Calculations on an O atom (bonded to 1 In, 1 Ga and 1 Zn; 2.72 Å from the defect) at an O vacancy (charge 0; the missing O was bonded to 2 In, 1 Ga and 1 Zn; nearest metals Zn at 1.8 Å, Ga at 1.9 Å, In at 2.6 Å, In at 2.6 Å and Ga at 3.3 Å) in low-density amorphous InGaZnO₄ (4.75 g/cm³) with LAK on r²SCAN geometries (remark: such values missed their lab check; a learned potential made the glass; the sign means little, as η is near 1) yield a ¹⁷O quadrupole coupling constant (C_Q) of -3.72 MHz.
With LAK on r²SCAN geometries, we obtain for an O atom (neighbours Zn at 1.92 Å (which has 4 O), Ga at 1.97 Å (5 O), In at 2.06 Å (5 O); 2.42 Å from the defect) at an O vacancy holding one H (charge -1; as H on metal; the missing O was bonded to 2 In and 2 Zn; nearest metals Zn at 1.9 Å, In at 1.9 Å, Zn at 2.3 Å, In at 2.6 Å and Zn at 3.7 Å) in amorphous In-Ga-Zn oxide (In:Ga:Zn = 2:1:3) (remark: such values missed their lab check; a learned potential made the glass; it may ionize in a larger cell; metals trap two of the electrons, and in HSE06 such forms are almost never as stable as charge +1) a ¹⁷O quadrupole coupling constant (C_Q) of 4.20 MHz and an electric-field-gradient (EFG) asymmetry η of 0.18.
Calculations on an O atom (bonded to 1 Ga and 2 Zn; 2.77 Å from the defect) at interstitial H (charge -1; as H on metal; nearest metals Zn at 1.7 Å, Zn at 1.7 Å, Zn at 2.8 Å, Ga at 2.8 Å and Zn at 3.1 Å) in amorphous Ga-Zn mixed oxide with a molar Ga-to-Zn ratio of 1:2 with r2SCAN meta-GGA (remark: such values missed their lab check; a learned potential made the glass; usually not the lowest form at this charge) yield a ¹⁷O quadrupole coupling constant (C_Q) of 4.81 MHz and an electric-field-gradient (EFG) asymmetry η of 0.68.
Calculations on an O atom (bonded to 3 In and 1 Zn; to 3 In and 1 Ga without the defect; 2.46 Å from the defect) at interstitial H (charge -1; as H on metal; nearest metals Ga at 1.5 Å, In at 2.3 Å, In at 2.9 Å, In at 3.1 Å and In at 3.3 Å) in non-crystalline In–Ga–Zn oxide with [In]:[Ga]:[Zn] = 2:1:1 with LAK on r²SCAN geometries (remark: such values missed their lab check; a learned potential made the glass; usually not the lowest form at this charge; includes a lasting rearrangement of the glass) yield a ¹⁷O quadrupole coupling constant (C_Q) of 2.54 MHz.
Calculations on an O atom (bonded to 2 In and 1 Ga; 2.48 Å from the defect) at interstitial H (charge -1; as H on metal; nearest metals In at 2.0 Å, In at 2.0 Å, Zn at 2.4 Å, Zn at 2.8 Å and In at 3.6 Å) in non-crystalline In–Ga–Zn oxide with [In]:[Ga]:[Zn] = 5:1:3 with LAK on r²SCAN geometries (remark: such values missed their lab check; a learned potential made the glass; usually not the lowest form at this charge) yield a ¹⁷O quadrupole coupling constant (C_Q) of 3.38 MHz.
With r2SCAN meta-GGA, we obtain for an O atom (bonded to 3 In; 2.87 Å from the defect) at interstitial H (charge -1; as H on metal; nearest metals In at 1.7 Å, In at 2.4 Å, In at 3.1 Å, Zn at 3.3 Å and Zn at 3.6 Å) in non-crystalline In–Ga–Zn oxide with [In]:[Ga]:[Zn] = 4:2:3 (remark: such values missed their lab check; a learned potential made the glass; usually not the lowest form at this charge) a ¹⁷O quadrupole coupling constant (C_Q) of 5.19 MHz and an electric-field-gradient (EFG) asymmetry η of 0.27.
With HSE06 on r²SCAN geometries, we obtain for an O atom (bonded to 1 In and 3 Zn; 2.95 Å from the defect) at interstitial H (charge -1; as a hydroxyl; nearest metals Zn at 2.4 Å, Zn at 2.4 Å, Zn at 2.5 Å, In at 2.7 Å and In at 3.0 Å) in amorphous In-Zn mixed oxide with a molar In-to-Zn ratio of 1:1 (remark: such values missed their lab check; a learned potential made the glass; it may ionize in a larger cell; metals trap two of the electrons, and in HSE06 such forms are almost never as stable as charge +1) a ¹⁷O quadrupole coupling constant (C_Q) of 3.02 MHz.
Calculations on an O atom (bonded to 4 Zn; 2.98 Å from the defect) at an O vacancy holding one H (charge +1; as H on metal; the missing O was bonded to 4 Zn; nearest metals Zn at 1.8 Å, Zn at 1.9 Å, Zn at 1.9 Å, Zn at 2.7 Å and Ga at 3.8 Å) in amorphous Ga-Zn oxide (Ga:Zn = 1:5) with r2SCAN meta-GGA (remark: such values missed their lab check; a learned potential made the glass) yield a ¹⁷O quadrupole coupling constant (C_Q) of -2.02 MHz and an electric-field-gradient (EFG) asymmetry η of 0.65.